{"formula": "low-cristobalite SiO2(101) carrying 4.9 single silanol (≡Si–OH) sites per nm²", "case": "etch step (*O)3Si(CH3) + H2O(g) → (*O)3Si(OH) + CH4(g) (H2O replacing CH3), cell area 1.63 nm²", "xc": "HSE06-D3(BJ)//r2SCAN+rVV10", "vacuum-aligned lowest unoccupied level of the product slab, free of gaseous products [eV]": -1.44}
{"formula": "H-Si(111) surface with each top Si atom singly terminated", "case": "etch step (*Si)GeHF2 + HF(g) + H2O(g) → *SiH + GeHF3(g) + H2O(g) (HF breaking the last Ge-Si back bond, with H2O as the proton's relay), cell area 1.15 nm²", "xc": "HSE06-D3(BJ)//r2SCAN+rVV10", "remark": "its k-points omit Γ, so the gap may be too wide", "vacuum-aligned lowest unoccupied level of the product slab, free of gaseous products [eV]": -3.42}